| Crystal | Space group | System | Theory | Remark | Substitution energy [eV] |
|---|---|---|---|---|---|
| NiRuScZn | No. 216 | Nb(Sc) defect, 1 out of 8 | r2SCAN+SOC | doubtful: it includes the strain energy of another functional's geometry | -0.2 |
| hexagonal yttrium indium oxide | No. 185 | Ti(In) defect, 1 out of 6 | DFT (r2SCAN) | - | -3.2 |
| Al7P4As3 | R3 | Si substituting for P (site 2 of 2), 1 in 12 | DFT (PBEsol) | - | 2.5 |
| CdS₃Zn₂ | No. 186 | Au(Zn) defect (site 2 of 2), 1 out of 16 | DFT-LDA | doubtful: it includes the strain energy of another functional's geometry | 2.6 |
| TaSn2S4Se2 | P-3m1 | Pb substituting for Sn, 1 in 8 | r2SCAN+rVV10 | - | 1.3 |
| S₅SeSr₆ | No. 12 | Lu(Sr) defect (site 1 of 2), 1 out of 24 | AM05 | doubtful: it includes the strain energy of another functional's geometry | 1.2 |
| Ga₂Pt₉Ta | No. 123 | Si(Ga) defect, 1 out of 8 | DFT (PBEsol) | - | 0.3 |
| NbSe₈W₃ | No. 44 | Fe(W) defect (site 1 of 2), 1 out of 6 | vdW-DF | doubtful: it includes the strain energy of another functional's geometry | 0.8 |